Within PBE0@PBE, a two-dimensional (2D) nanosheet of trigonal BiSbI<sub>6</sub> (P312) (2-layer) is found to have a computed min. direct gap of 3.404 eV.

The (110) surface of diamond-cubic Ge (4.0 Å layer with hydrogen surface passivation) was studied in MACE-MPA-0 (machine-learned potential), where its surface energy γ relative to the bulk crystal and gas-phase H<sub>2</sub> equals 0.284 J/m².

The (101) surface of ThCr2Si2-type BaRh<sub>2</sub>As<sub>2</sub> (t<sub>film</sub> = 11.5 Å) was studied in r²SCAN, where its work function equals 4.09 eV.

Within SevenNet-0 (machine-learned potential), the (001) surface of monoclinic ZrTiO<sub>4</sub> (C2/m) (t<sub>film</sub> = 14.5 Å) is found to have an E<sub>surf</sub> of 0.78 J/m².

The Hf<sub>Nb</sub> defect in orthorhombic TiNbSi<sub>2</sub> (Immm) (1 of 8 replaced) was studied in GGA-PBE, where its energy of substitution equals 0.06 eV.

Within GGA-PBE, the (11-20) surface of HgZnS2 (P3m1) (5.9 Å film) is found to have an ionisation energy of 5.92 eV.

Within HSE06@PBE, a film with its surfaces parallel to the (110) planes of HfSnS<sub>4</sub> (thickness ≈ 8 Å, indexed as {100} in the underlying cubic cell) is found to have an ionisation energy of 6.75 eV.

Janus PtSSe (P3m1) was studied in GFN1-xTB (tight binding), where its N(E) within ~0.4 eV of E<sub>F</sub> equals 0.267 states/eV per atom.